Calculated properties

Within DFT (r2SCAN), Fe5Mn (P2/m, no. 10) is found to have a density of states within about 0.2 eV of the Fermi level of 0.553 states/eV per atom, a spin polarisation near the Fermi level of 23.31 % and a largest spin moment on one atom of 2.615 μB.